DFT results

| formula | case | theory | remark | result |
|---|---|---|---|---|
| Ru(0001) + 1/4 ML O (hcp hollows, 2×2) | band of the antisymmetric Ru-C stretch of CH bonded to two C and Ru (the lower in wavenumber of 2 such; 3 modes per cell) at the reacting site after the step RuCp2 → C10H9Ru* + H* (RuCp2 dissociates at a C-H bond of a ring), 1.0 nm² surface cell | rev-vdW-DF2 | the product may have lower forms | average interatomic distance in the bonds that stretch 2.188 Å |
| α-cristobalite SiO₂(101) with a single-silanol density of 4.9 nm⁻² | band of the O-H stretch of weakly hydrogen-bonded OH bonded to Si (3 modes per cell) at the reacting site after the step O-MoCl4* + BEt3 → O-MoEtCl3* + BEt2Cl (earlier: MoCl5 binds at O-H and loses Cl as HCl), 1.6 nm² surface cell | r²SCAN+rVV10 | the product may have lower forms | average interatomic distance in the bonds that stretch 0.965 Å; Cartesian interatomic force constant along the bond 48.1 eV/Å²; d(H···Cl/O) 2.55 Å |
| clean Mo(110) | band of the C-H stretch of CH bonded to two C and two Mo (4 modes per cell) at the reacting site before the step C5H5* + H* → CpH (earlier: CpH dissociates at a bond to H), 1.1 nm² surface cell | r²SCAN+rVV10 | - | average interatomic distance in the bonds that stretch 1.087 Å; Cartesian interatomic force constant along the bond 31.8 eV/Å² |
| aminated monoclinic HfO₂(001) covered with bridging NH₂ (3.8 per nm²) and bridging OH (3.8 per nm²) | band of the Hf-O stretch of O bonded to Hf and Mo (mixed with the antisymmetric Hf-N stretch of NH bonded to two Hf and Mo; the higher in wavenumber of 2 such; one mode per cell) at the reacting site after the step N-H* + MoO2Cl2 → N-MoO2Cl* + HCl, 1.1 nm² surface cell | DFT (PBEsol) | the product may have lower forms | average interatomic distance in the bonds that stretch 2.196 Å |
| saturated AlN(10-10) with one Al–NH₂ bond per topmost Al and one N–H bond per topmost N | band of the N-H stretch of weakly hydrogen-bonded NH bonded to Al and Hf (one mode per cell) at the reacting site after the step N-H* + Hf(NMe2)4 → N-Hf(NMe2)3* + HNMe2, 0.9 nm² surface cell | DFT (PBEsol) | the product may have lower forms | average interatomic distance in the bonds that stretch 1.035 Å |
| bare Rh(111) | band of the antisymmetric Mo-Cl stretch of Cl bonded to Mo and Rh (one mode per cell) at the reacting site after the step MoCl5 → MoCl4* + Cl*, 1.0 nm² cell | DFT (PBEsol) | the product may have lower forms | average interatomic distance in the bonds that stretch 2.359 Å |
| β-Si₃N₄(0001) (NH₂: 6.0 nm⁻², NH: 6.0 nm⁻²) | band of the C-H stretch of CH bonded to two C and Ru (the lower in wavenumber of 2 such; 2 modes per cell) at the reacting site after the step Ru(chd)(CO)3 → Ru(chd)(CO)2* + CO (chd = 1,3-cyclohexadiene), 1.5 nm² surface cell | r²SCAN+rVV10 | the product may have lower forms | average interatomic distance in the bonds that stretch 1.089 Å; Cartesian interatomic force constant along the bond 31.1 eV/Å² |
| amorphous InGaZnO₄ surface carrying 6.9 × 10¹⁴ OH/cm² | band of the C-C stretch of CH3 bonded to C (mixed with the O-C stretch of CH bonded to two C and O; the lower in wavenumber of 2 such; one mode per cell) at the reacting site before the step O-AlMe(OiPr)* + H2O → O-Al(OH)(OiPr)* + CH4 (earlier: AlMe2(OiPr) monomer binds at O-H and loses Me as CH4), 1.2 nm² surface cell | rev-vdW-DF2 | one small patch, and a learned potential made the glass | average interatomic distance in the bonds that stretch 1.521 Å |